Simulation summary

Within rev-vdW-DF2, SiH3 on Co/Si-terminated CoSi(100) with preadsorbed acac (2.6 nm⁻²) (1.56 nm² cell, acac: acetylacetonate) is found to have a d_min(Si–Co), adsorbate Si to surface Co of 2.26 Å, a shortest Si_ads–Si_surf distance of 2.69 Å, a d_min(H–Co), adsorbate H to surface Co of 1.58 Å and a maximum Si-H bond length within the adsorbate of 1.71 Å.

Within rev-vdW-DF2, SiH2Cl adsorbed on Si-terminated CoSi2(111) precovered with 5.4 Co per nm² (1.12 nm² cell) is found to have a d_min(Si–Co), adsorbate Si to surface Co of 2.26 Å, a shortest Si_ads–Si_surf distance of 2.72 Å, a d_min(H–Co), adsorbate H to surface Co of 1.64 Å, a d_min(Cl–Co), adsorbate Cl to surface Co of 2.37 Å, a d(Si–H) in the adsorbate of 1.67 Å and a d(Si–Cl) in the adsorbate of 2.18 Å.